r2SCAN+rVV10 predicts that RbKPtGe (11-20) (P3m1) has a work function φ of 2.5 eV.
DFT-r2SCAN gives LaTaC2 (P4/nmm) a net magnetic moment μ of 0.0 μB/atom.
r2SCAN+rVV10 predicts that CsHf2N3 (0001) (P63/mmc) (alternate slab termination) (remark: may be polar) has a surface energy γ of 2.0 J m⁻².
DFT-PBE gives La3Tl5 (001) (Cmcm) a surface energy γ of 0.7 J m⁻².
DFT-r2SCAN predicts that ZnO (F-43m) has a ρ_calc of 5.70 g/cm3, an energy above the convex hull of competing phases of 9 meV per atom and a cohesive energy of 3.76 eV atom⁻¹. Measurements on ZnO (P63mc) find a cohesive energy of 3.8 eV per atom (heat of atomization, solid oxide). Measurements on ZnO (zincite, P63mc) find a density of 5.68 g/cm³ (specific gravity).
DFT-r2SCAN predicts that Ba3Sm4O9 (R3) has a ρ_calc of 6.58 g/cm3 and an energy above the convex hull of competing phases of 41 meV per atom.
VASP (PBEsol with hybrid band edges) gives Ge, doped with 10^20.02 cm⁻³ Ga, grown at 850 °C a log₁₀ of the valence-band hole concentration in cm⁻³ of 20.02, a log10 of the number of compensating elementary charges per cm³ of 13.11, a log₁₀ solid solubility (cm⁻³) of 20.63 and a solute supersaturation Δμ of -0.411 eV.
ΔSCF r2SCAN with transition dipole from the orbitals predicts that NV⁻ in 3C-SiC at (+2, +2, −1)% strain has a spontaneous emission lifetime of 84.3 ns.
DFT-r2SCAN predicts that 4H-PbI2 has a clamped-ion permittivity ε∞ computed with the r2SCAN functional of 5.60. In the lab, PbI2 (P-3m1) shows an electronic permittivity of 5.9 (along c, infrared reflectivity).
PET-OMat, on slabs that it relaxed and DFT didn't gives UOS (P4/nmm) an average surface energy of the equilibrium crystal shape from slabs relaxed only with a machine-learning potential of 0.60 J m⁻², a percentage of total facet area on the dominant form of the equilibrium habit, from slabs relaxed by a machine-learned force field (MLFF) alone of 48 %, an equilibrium crystal shape (ECS) flatness with MLFF-only slab relaxation of 1.93, an equilibrium morphology elongation from slabs optimized solely with a machine-learned force field of 1 and a sphericity Ψ of the Wulff construction from MLIP-relaxed slabs without DFT relaxation of 0.83.
HSE (25% exact exchange in Si, 33% in Ge) defect energies in mass action gives boron-doped silicon with a dopant concentration of 10^20.34 cm⁻³, grown at 750 °C under a hydrogen partial pressure of 10^0 bar and subsequently annealed at 500 °C a log₁₀ of the valence-band hole concentration in cm⁻³ of 20.29 and a solute supersaturation Δμ of 0.719 eV.
DFT-r2SCAN predicts that Na3La2Th (P-3m1) has a net magnetic moment μ of 0.0 μB/atom.
DFT-HSE06 predicts that Pb2SeCl2 (P-3m1) has a calculated lowest direct bandgap of 2.25 eV.
rev-vdW-DF2 gives Pb7PtI16 (P-1) a calculated E_gap of 1.2 eV.
DFT-r2SCAN gives configuration 465629 of 2 Si and 2 H on Cu(111) a relative energy (starting structure = 0) of -0.50 eV.
DFT-r2SCAN predicts that YPt6B2 (R-3m) has a net magnetic moment μ of 0.0 μB/atom.